{"formula": "reaction Hf(N(CH3)2)3(NH2)* → Hf(N(CH3)2)3(NH)* + H* on Hf/N-terminated HfN(100)", "xc": "optB88-vdW//rev-vdW-DF2", "remark": "the same calculation in rev-vdW-DF2 missed its lab check", "activation energy (Ea) relative to the adsorbed reactant state [eV]": 1.27}
{"formula": "TaBr* dissociation to Ta* + Br* on Al-terminated Al3Ta(110) at a preadsorbed C density of 9.3 nm⁻²", "case": "1.4 nm² cell", "xc": "optB88-vdW//rev-vdW-DF2", "remark": "the same calculation in rev-vdW-DF2 missed its lab check on clean surfaces' barriers; the surface itself rearranges; an adsorbed state may be short-lived; the layer has a lower arrangement that the search missed; the search may have missed a lower arrangement of the layer; may include a further rebuilding of the surface", "activation energy (Ea) relative to the adsorbed reactant state [eV]": 1.39}
{"formula": "elementary step CH3CH(CH3)OH* → CH3C(CH3)OH* + H* on CO-covered Ru(0001) with 9.8 preadsorbed CO per nm²", "case": "1.02 nm² cell", "xc": "RPBE//rev-vdW-DF2", "remark": "the barrier may be too high, as the path starts above the reactants' lowest state; the barrier may be too low, as DFT didn't follow the whole path; the reactant is unbound in this method, so this means little", "activation energy (Ea) relative to the adsorbed reactant state [eV]": 1.35}
{"formula": "AlHCl_ads → AlCl_ads + H_ads on aluminum-terminated Ni2Al3(10-11)", "xc": "rev-vdW-DF2", "remark": "this method missed its lab check", "activation energy (Ea) relative to the adsorbed reactant state [eV]": 0.35}
{"formula": "reaction Al(hfac)Cl2* → Al(hfac)Cl* + Cl* on Al/Cu-terminated η2-CuAl(001) (axes b < c < a)", "case": "hfac: hexafluoroacetylacetonate", "xc": "optB88-vdW//rev-vdW-DF2", "remark": "the same calculation in rev-vdW-DF2 missed its lab check", "activation energy (Ea) relative to the adsorbed reactant state [eV]": 0.03, "apparent activation energy relative to the gas-phase reactant [eV]": -3.39}
{"formula": "the reaction CoH(PF3)4* → Co(PF3)4* + H* on Co/Si-terminated CoSi2(110)", "xc": "r2SCAN+rVV10//rev-vdW-DF2", "remark": "the same calculation in rev-vdW-DF2 missed its lab check", "activation energy (Ea) relative to the adsorbed reactant state [eV]": 0.59, "apparent activation energy relative to the gas-phase reactant [eV]": -0.06}
{"formula": "the reaction SiH3CH3* → SiH2CH3* + H* on Si-terminated Mo3Si(110) precovered with 11.1 C per nm²", "case": "1.35 nm² cell", "xc": "rev-vdW-DF2", "remark": "this method missed its lab check on clean surfaces' barriers; the surface itself rearranges; the layer rearranges into a lower form than its reference; an adsorbed state may be short-lived; it may split as it lands; the layer has a lower arrangement that the search missed; counts from the reactant's rearranged layer; may include a further rebuilding of the surface", "activation energy (Ea) relative to the adsorbed reactant state [eV]": 0.49}
{"formula": "Mo((CH3)3CN)2Cl2(ads) → Mo(CH3C(CH2)(CH3)N)((CH3)3CN)Cl2(ads) + H(ads) on the Mo(110) surface precovered with 11.4 Si atoms per nm²", "case": "1.75 nm² cell", "xc": "optB88-vdW//rev-vdW-DF2", "remark": "the same calculation in rev-vdW-DF2 missed its lab check on clean surfaces' barriers; the surface itself rearranges; an adsorbed state may be short-lived", "activation energy (Ea) relative to the adsorbed reactant state [eV]": 1.87}
{"formula": "the reaction SiH3CH3* → CH3* + SiH3* on Si-terminated C54-TiSi2(111) precovered with 8.8 Br per nm²", "case": "1.36 nm² cell", "xc": "RPBE//rev-vdW-DF2", "remark": "the surface itself rearranges; an adsorbed state may be short-lived; the layer has a lower arrangement that the search missed; the search may have missed a lower arrangement of the layer; may include a further rebuilding of the surface; the layer is metastable; only an estimate, as no saddle converged; the reactant is unbound in this method, so this means little", "activation energy (Ea) relative to the adsorbed reactant state [eV]": 3.25}
{"formula": "reaction Ir(MeCp)(cod)* → Ir(cyclo[C(CH2)CHCHCHCH])(cod)* + H* on Ir(211) precovered with 1.1 (MeCp) per nm²", "case": "1.82 nm² cell, cod: 1,5-cyclooctadiene", "xc": "optB88-vdW//rev-vdW-DF2", "remark": "the same calculation in rev-vdW-DF2 missed its lab check on clean surfaces' barriers; an adsorbate's ring lies on the surface, and has nearly left its metal", "activation energy (Ea) relative to the adsorbed reactant state [eV]": 0.57}
{"formula": "the reaction Al(iPr-amd)(CH3)* → Al(iPr-amd)* + CH3* on Al/Cu-terminated θ-CuAl2(101)", "case": "iPr-amd: N,N'-diisopropylacetamidinate", "xc": "optB88-vdW//rev-vdW-DF2", "remark": "the same calculation in rev-vdW-DF2 missed its lab check", "activation energy (Ea) relative to the adsorbed reactant state [eV]": 0.64}
{"formula": "hydrogen loss from adsorbed SiH3CH2CHCH2 (SiH3CH2CHCH2* → SiH2CH2CHCH2* + H*) on the Ni/Si-terminated NiSi(010) slab with bulk axes b < a < c", "xc": "optB88-vdW//rev-vdW-DF2", "remark": "the same calculation in rev-vdW-DF2 missed its lab check", "activation energy (Ea) relative to the adsorbed reactant state [eV]": 0.13, "apparent activation energy relative to the gas-phase reactant [eV]": -2.38}
{"formula": "Hf(CH3)2* dissociation into Hf(CH3)* + CH3* on the silicon-terminated (210) surface of HfSi (b < c < a setting)", "xc": "optB88-vdW//rev-vdW-DF2", "remark": "the same calculation in rev-vdW-DF2 missed its lab check", "activation energy (Ea) relative to the adsorbed reactant state [eV]": 1.37}
{"formula": "reaction Sc(cyclo[CCHCHCHCH])CpCl* → ScCpCl* + cyclo[CCHCHCHCH]* on Sc/Si-terminated ScSi(010) (axes c < a < b)", "xc": "rev-vdW-DF2", "remark": "this method missed its lab check; the saddle has no imaginary mode on a rigid slab; DFT didn't follow the whole path", "activation energy (Ea) relative to the adsorbed reactant state [eV]": 1.24}
{"formula": "dissociation of Rh(CH2CHCH2)(CO)2* into Rh(CH2CHCH2)(CO)* and CO* on the Al/Rh-terminated RhAl(110) surface precovered with 15.8 Rh atoms per nm²", "case": "1.01 nm² cell", "xc": "optB88-vdW//rev-vdW-DF2", "remark": "the same calculation in rev-vdW-DF2 missed its lab check on clean surfaces' barriers; it may split as it lands", "activation energy (Ea) relative to the adsorbed reactant state [eV]": 0.12}
{"formula": "reaction HCOOH* → HCO* + OH* on Rh(211) precovered with 1.7 hfac per nm²", "case": "1.78 nm² cell, hfac: hexafluoroacetylacetonate", "xc": "optB88-vdW//rev-vdW-DF2", "remark": "the same calculation in rev-vdW-DF2 missed its lab check on clean surfaces' barriers; the layer has a lower arrangement that the search missed; the search may have missed a lower arrangement of the layer", "activation energy (Ea) relative to the adsorbed reactant state [eV]": 0.81, "reverse barrier referenced to the products adsorbed separately [eV]": 1.26}
{"formula": "reaction Ni(iPr-amd)2* → Ni(CH3CH(CH3)NC(CH3)NC(CH3)CH3)(iPr-amd)* + H* on Al/Ni-terminated NiAl(110) precovered with 0.6 iPr-amd per nm²", "case": "1.64 nm² cell, iPr-amd: N,N'-diisopropylacetamidinate", "xc": "RPBE//rev-vdW-DF2", "remark": "the layer rearranges into a higher form than its reference, and a lower one may exist; the reactant is unbound in this method, so this means little", "activation energy (Ea) relative to the adsorbed reactant state [eV]": 1.57}
{"formula": "cleavage of SiH3Cl* into SiH2Cl* + H* on a δ-Ni2Si(100) slab (cell axes b < a < c) terminated by Ni and pre-covered by 5.7 Cl per nm²", "case": "1.05 nm² cell", "xc": "RPBE//rev-vdW-DF2", "remark": "the layer rearranges into a higher form than its reference, and a lower one may exist; the barrier may be too high, as the path starts above the reactants' lowest state", "activation energy (Ea) relative to the adsorbed reactant state [eV]": 0.51}
{"formula": "AlH(CH3)2(ad) → Al(CH3)2(ad) + H(ad) on Al/Co-terminated CoAl(110) precovered with CH2CHCH2 at 3.3 × 10¹⁴ cm⁻²", "case": "0.91 nm² cell", "xc": "r2SCAN+rVV10//rev-vdW-DF2", "remark": "the same calculation in rev-vdW-DF2 missed its lab check on clean surfaces' barriers; the slab's lower magnetic state isn't used", "activation energy (Ea) relative to the adsorbed reactant state [eV]": 0.26, "reverse barrier referenced to the products adsorbed separately [eV]": 0.46, "apparent activation energy relative to the gas-phase reactant [eV]": -2.56, "transition-state energy relative to that on the clean surface, both referenced to the gas phase [eV]": 0.26}
{"formula": "the reaction RhCl(CO)2* → Rh(CO)2* + Cl* on Si-terminated MnP-type RhSi(011) (axes b < a < c) precovered with 12.6 Si per nm²", "case": "1.58 nm² cell", "xc": "r2SCAN+rVV10//rev-vdW-DF2", "remark": "the same calculation in rev-vdW-DF2 missed its lab check on clean surfaces' barriers; the surface itself rearranges; an adsorbed state may be short-lived; it may split as it lands; the saddle has no imaginary mode on a rigid slab; the search may have missed a lower arrangement of the layer; the saddle is mainly another motion than the bond's breaking", "activation energy (Ea) relative to the adsorbed reactant state [eV]": 0.44}
{"formula": "dissociation of adsorbed Si2H6 into 2 adsorbed SiH3 on the Si-terminated TaSi2(10-12) surface precovered with 11.8 Si per nm²", "case": "1.53 nm² cell", "xc": "r2SCAN+rVV10//rev-vdW-DF2", "remark": "the same calculation in rev-vdW-DF2 missed its lab check on clean surfaces' barriers", "activation energy (Ea) relative to the adsorbed reactant state [eV]": 1.00, "reverse barrier referenced to the products adsorbed separately [eV]": 2.64, "apparent activation energy relative to the gas-phase reactant [eV]": 0.54}
{"formula": "the reaction Ta((CH3)3CN)(N(CH3)2)3* → Ta(N(CH3)2)3* + (CH3)3CN* on N-terminated ε-TaN(10-11)", "xc": "optB88-vdW//rev-vdW-DF2", "remark": "the same calculation in rev-vdW-DF2 missed its lab check; a much lower path may exist", "activation energy (Ea) relative to the adsorbed reactant state [eV]": 1.15, "apparent activation energy relative to the gas-phase reactant [eV]": -3.16}
{"formula": "reaction CoCp(CO)2* → Co(CO)2* + (Cp)* on Co/Si-terminated CoSi(100) precovered with 1.9 (Cp) per nm²", "case": "1.56 nm² cell", "xc": "rev-vdW-DF2", "remark": "this method missed its lab check on clean surfaces' barriers; an adsorbed state may be short-lived; the barrier may be far too high, as the path may not begin at the reactant's lowest pose", "activation energy (Ea) relative to the adsorbed reactant state [eV]": 0.72}
{"formula": "reaction CH3CH2CH2* → CH3CHCH2* + H* on Al-terminated D023-ZrAl3(110)", "xc": "rev-vdW-DF2", "remark": "this method missed its lab check", "activation energy (Ea) relative to the adsorbed reactant state [eV]": 1.02}